Calculated properties

Task: estimate the rev-vdW-DF2 result for an ordered monolayer of the phosphonic acid C4H11O3P (R-PO(OH)2 → RPO3H* + ½ H2, R = butyl) on clean Cu(100) single-crystal surface (5.26 molecules per nm², 2 per cell) (remark: this kind of calculation missed its lab check; such tilts were far too large; a proton has passed between the heads, so the equation gives their average form).
Answer: mean tilt of the tails from the surface normal 14.5 degrees

Q: What does rev-vdW-DF2 give for an ordered monolayer of the alcohol C18H38O (R-OH → RO* + H*, R = octadecyl, H* on a surface anion) on bare Cu2O(111) (4.84 molecules per nm², 3 per cell) (remark: this kind of calculation missed its lab check; such tilts were far too large; a non-stoichiometric surface may be more stable; not every molecule is bonded to the surface; protons moved, so the layer isn't quite the equation's product; includes a rearrangement of the surface)?
A: The mean tilt of the tails from the surface normal is 33 degrees.

Task: estimate the rev-vdW-DF2 result for an ordered monolayer of the thiol C11H22S (R-SH → RS* + ½ H2, R = undec-10-enyl) on clean Mo(110) single-crystal surface (4.09 molecules per nm², 2 per cell) (remark: this kind of calculation missed its lab check; such tilts were far too large).
Answer: mean tilt of the tails from the surface normal 44.5 degrees

Task: estimate the rev-vdW-DF2 result for an ordered monolayer of the carboxylic acid C19H38O2 (R-COOH → RCOO* + H*, R = octadecyl, H* on a surface anion) on TiO2 (anatase, (101) surface, no adsorbates) (5.17 molecules per nm², 2 per cell) (remark: this kind of calculation missed its lab check; such tilts were far too large).
Answer: mean tilt of the tails from the surface normal 26 degrees

Q: What does rev-vdW-DF2 give for an ordered monolayer of the amine C6H7N (R-NH2 → RNH2*, R = phenyl) on clean monoclinic WO3(001) (3.69 molecules per nm², 2 per cell) (remark: this kind of calculation missed its lab check; such tilts were far too large)?
A: The mean tilt of the tails from the surface normal is 39 degrees.

Task: estimate the rev-vdW-DF2 result for an ordered monolayer of the alkyne C8H6 (R-C≡CH → RCC* + ½ H2, R = phenyl) on clean W(110) single-crystal surface (4.72 molecules per nm², 2 per cell) (remark: this kind of calculation missed its lab check; such tilts were far too large).
Answer: mean tilt of the tails from the surface normal 10 degrees

Task: estimate the rev-vdW-DF2 result for an ordered monolayer of the carboxylic acid C12H24O2 (R-COOH → RCOO* + H*, R = undecyl, H* on a surface anion) on clean monoclinic HfO2(-111) (4.58 molecules per nm², 2 per cell) (remark: this kind of calculation missed its lab check; such tilts were far too large).
Answer: mean tilt of the tails from the surface normal 42 degrees